## BiAgRb2Cl6 (space group #123), at 2 GPa
DFT (PBE) results
lattice parameter a: 5.326 Å
c-axis length: 10.85 Å
crystal density: 3.779 g cm⁻³
mean nearest-neighbour distance: 2.798 Å
smallest first-neighbour distance of chlorine: 2.650 Å
distance from Cl to its farthest first-shell neighbor: 2.663 Å

## Co2PtNiSi4 (space group Pm)
DFT (PBE) results
lattice parameter a: 5.215 Å
unit-cell edge length b: 3.356 Å
c-axis length: 5.842 Å
crystal density: 7.861 g cm⁻³
mean nearest-neighbour distance: 2.302 Å
cell angle beta (conventional cell): 90.57 deg

## TiZrSi2 (space group #25), at 15 GPa
DFT (PBE) results
lattice parameter a: 3.683 Å
unit-cell edge length b: 3.814 Å
c-axis length: 4.205 Å
crystal density: 5.489 g cm⁻³
mean nearest-neighbour distance: 2.651 Å
smallest first-neighbour distance of titanium: 2.651 Å

## Ni3CoSi8 (space group #166), -2% uniaxial strain along [100]
DFT-LDA results
lattice parameter a: 3.722 Å
c-axis length: 37.06 Å
crystal density: 5.079 g cm⁻³
mean nearest-neighbour distance: 2.278 Å
smallest first-neighbour distance of silicon: 2.254 Å
distance from Si to its farthest first-shell neighbor: 2.656 Å